{"formula": "Al₈Cu₂Ni₂WRu₃", "sg": "#69", "xc": "DFT-HSE06", "density of states within about 0.4 eV of the Fermi level [states/eV per atom]": 0.349}
{"formula": "CuKCl₂", "sg": "#166", "case": "(101̄0) surface, 9.8 Å film", "xc": "DFT-PBEsol", "electron affinity [eV]": 3.03}
{"formula": "Cd₃S₂Te", "sg": "#8", "case": "Cl replacing S (site 4 of 4), 1 in 12", "xc": "r2SCAN+D3(BJ)-ATM", "calculated widest gap near the Fermi level [eV]": 1.040, "calculated gap between filled and empty levels [eV]": 0.000}
{"formula": "delafossite YCuO2", "sg": "R-3m", "case": "La substituting for Y, 1 in 7", "xc": "HISS", "calculated widest gap near the Fermi level [eV]": 4.465, "calculated gap between filled and empty levels [eV]": 4.465, "measured": "undoped YCuO2 (phase not stated): optical gap = 3.5 eV"}